[DD-RSH-CAM] BeHgZn2S4 [No. 160], Cd_Zn center (site 2 of 2), 1 out of 8: calculated max. energy gap near E_F = 2.332 eV, calculated ε(lowest unoccupied) − ε(highest occupied) = 2.332 eV
[DD-RSH-CAM] LiInPb2O6 [R3], Hg substituting for In, 1 in 4 (remark: doubtful: the run may have ended in a false, metastable or unconverged electronic or spin state): calculated max. energy gap near E_F = 1.274 eV, calculated ε(lowest unoccupied) − ε(highest occupied) = 0.000 eV
[OFR2] Ga6TeSe2S3 [P3m1], Zn substituting for Ga (site 3 of 6), 1 in 18: calculated max. energy gap near E_F = 0.563 eV, calculated ε(lowest unoccupied) − ε(highest occupied) = 0.000 eV
[r2SCAN+D3(BJ)] Hf2SnS4Se2 [No. 156], As_S center (site 4 of 4), 1 out of 16 (remark: doubtful: the moment doesn't fit the electron count, so bands are partly filled on this k-mesh): calculated max. energy gap near E_F = 0.218 eV, calculated ε(lowest unoccupied) − ε(highest occupied) = 0.000 eV
[mBEEF] BiSb5Se2Te7 [No. 156]: calculated max. energy gap near E_F = 0.297 eV, calculated ε(lowest unoccupied) − ε(highest occupied) = 0.297 eV
[WC] LiSc2NbO6 [R3]: calculated max. energy gap near E_F = 3.880 eV, calculated ε(lowest unoccupied) − ε(highest occupied) = 3.880 eV
[hybrid DFT (HSE06)] WSTe, neutral W-on-Te antisite in a sheet, 48-atom cell: calculated max. energy gap near E_F = 0.777 eV, calculated ε(lowest unoccupied) − ε(highest occupied) = 0.777 eV, net spin magnetisation per cell = 2 μB, largest atomic spin magnetic moment = 1.346 μB
[WC] In2Ga4BP7 [Cm], neutral Ga-on-In antisite (site 1 of 2), 28-atom cell: calculated max. energy gap near E_F = 0.771 eV, calculated ε(lowest unoccupied) − ε(highest occupied) = 0.771 eV
[DFT (r2SCAN)] cotunnite HfO2 [Pnma], Ti substituting for Hf, 1 in 16: calculated max. energy gap near E_F = 2.971 eV, calculated ε(lowest unoccupied) − ε(highest occupied) = 2.971 eV; vs experimental value: undoped HfO2 (phase not stated): band gap 5.6 eV
[DD-r2SCANH] ordered In0.25Al0.75P0.75As0.25 [No. 8], P_Al^× center (site 3 of 3), supercell size: 48 atoms: calculated max. energy gap near E_F = 1.130 eV, calculated ε(lowest unoccupied) − ε(highest occupied) = 0.874 eV
[EV93] SbTeBr [No. 12]: calculated max. energy gap near E_F = 0.986 eV, calculated ε(lowest unoccupied) − ε(highest occupied) = 0.986 eV
[SCAN0] Ti3SiO8 [Pm], neutral O vacancy (site 3 of 8), 24-atom cell (remark: doubtful): calculated max. energy gap near E_F = 3.425 eV
[DFT (PBEsol)] Al4CO4 [No. 36], Mn_Al center (site 3 of 3), 1 out of 24 (remark: doubtful): calculated max. energy gap near E_F = 1.042 eV
[TASK] monoclinic Ag2CO3: calculated max. energy gap near E_F = 1.352 eV, calculated ε(lowest unoccupied) − ε(highest occupied) = 1.352 eV; vs experimental value: band gap 2.5 eV (monoclinic)
[DFT (PBEsol)] ordered Zr0.5Ti0.5GeO4 [No. 8], V_Ge^× center (5-fold site), supercell size: 36 atoms: calculated max. energy gap near E_F = 2.007 eV, calculated ε(lowest unoccupied) − ε(highest occupied) = 0.000 eV
[rVV10] BiIO4 [Pca21]: calculated max. energy gap near E_F = 2.188 eV, calculated ε(lowest unoccupied) − ε(highest occupied) = 2.188 eV; vs experimental value: optical gap 3.13 eV (orthorhombic, powder, indirect, Tauc plot, UV-vis diffuse reflectance)